Computed values

Ga₄S₃Te in #8 was studied in TASK, where its calculated band gap equals 2.4 eV.
Within GGA-PBEsol, a neutral C vacancy (site 4 of 4) in Si8C7Ge in Amm2 (32-atom cell, from the pure elements) is found to have a defect formation energy of 2.1 eV.
Within HSE12, the (10-11) surface of LaYO3 in P6/mmm (16.2 Å film) is found to have a calculated lowest direct band-gap energy E_dir of 3.845 eV.
Al₂B₁₀Ga₃P₁₅ in #1 (two solute atoms far from each other) was studied in r²SCAN (remark: doubtful: the reference from which the result counts may be unsound), where its E_int of the pair (< 0 for attraction) equals -0.057 eV.
Within HSE, a Bi-for-vanadium substitution in a sheet of HfS₂Se₂V (on 1 of 6 sublattice sites) is found to have a work function Φ of 6.3 eV.
An Al-for-Si substitution in Cd₄Se₆Si in #9 (on 1 of 4 sublattice sites) was studied in GGA-PBEsol, where its substitutional energy equals 0.4 eV.
Within r2SCAN+rVV10, neutral Ta on the Sn site in Sn₂Ta in #140 (24-atom host supercell) is found to have a DOS within ~0.4 eV of E_F of 0.455 states/eV per atom.
An Al-for-As substitution in AsPt₅Zn in #123 (on 1 of 4 sublattice sites) was studied in r²SCAN, where its DOS within ~0.4 eV of E_F equals 0.531 states/eV per atom.
Within HSE, the (100) surface of Be3ZnO4 in I-42m (4.0 Å film) is found to have a γ_surf of 2.9 J/m².
The (10-10) surface of UPtIn in P-62m (12.6 Å film) was studied in DFT-LDA (remark: doubtful), where its calculated band gap equals 0.0 eV.
CuSb in #11 was studied in GGA-PBEsol, where its DOS within ~0.4 eV of E_F equals 0.414 states/eV per atom.
Within PET-MAD-S 1.6 (machine-learned potential), an In-for-Sn substitution (site 2 of 3) in GeSn in #2 (on 1 of 12 sublattice sites) is found to have a substitutional energy of 0.0 eV.
A Ca-for-Mg substitution in MgRhSb in #216 (on 1 of 8 sublattice sites) was studied in r²SCAN, where its DOS within ~0.4 eV of E_F equals 0.579 states/eV per atom.
Within optB88-vdW, a (100)-oriented surface of GeLaPt₂ in #62 (11.4 Å thick) is found to have a DOS within ~0.2 eV of E_F of 0.557 states/eV per atom.
Zr2TiMo3N6 in P312 was studied in r²SCAN, where its DOS within ~0.4 eV of E_F equals 0.337 states/eV per atom.
Within r²SCAN, an As-for-Te substitution (site 2 of 4) in Cd₄STe₄Zn in #8 (on 1 of 12 sublattice sites) is found to have a lattice parameter along the a axis of 7.670 angstrom, a unit cell dimension b of 4.436 angstrom, a lattice parameter c of 18.56 angstrom, a mean distance between the dopant and its 4 nearest neighbours of 2.491 angstrom and a relative change in volume per atom of -1.669 %.
Within r²SCAN, a F-for-N substitution (site 2 of 2) in orthorhombic MgN₂Si (on 1 of 16 sublattice sites) is found to have a substitutional energy of 1.1 eV.
Within rev-vdW-DF2, a (100) film of SrInN (about 10 Å thick (on the ordered crystal's own axes)) is found to have a DOS within ~0.2 eV of E_F of 0.262 states/eV per atom.
Within HSE, a neutral missing O atom (site 5 of 6) in a sheet of BiHO₆Se₂ (30-atom supercell, referenced to the pure elements) is found to have a defect formation energy of 2.3 eV.
Within r2SCAN+SOC, a Sc-for-Y substitution (site 2 of 3) in LaN₆Y₅ in #12 (on 1 of 20 sublattice sites) is found to have a substitutional energy of 0.2 eV.
A (100)-oriented surface of Mg₃O₄Zn in #44 (8.7 Å thick) was studied in HSE, where its VBM depth below vacuum equals 6.1 eV.
A Sb-for-Cd substitution (site 5 of 5) in Cd₅S₈Te₂Zn₅ in #1 (on 1 of 10 sublattice sites) was studied in r²SCAN, where its lattice parameter along the a axis equals 4.092 angstrom, its unit cell dimension b equals 8.208 angstrom, its lattice parameter c equals 14.74 angstrom, its mean distance between the dopant and its 4 nearest neighbours equals 2.759 angstrom and its relative change in volume per atom equals 0.936 %.
Within SevenNet-l3i5 (machine-learned potential), a neutral Ni vacancy (12-fold site) in Ni7Cu2 in P-62m (27-atom cell, Cu-rich) is found to have a defect formation energy of 1.2 eV.
BiIMgSr in #166 was studied in HISS, where its calculated band gap equals 2.1 eV.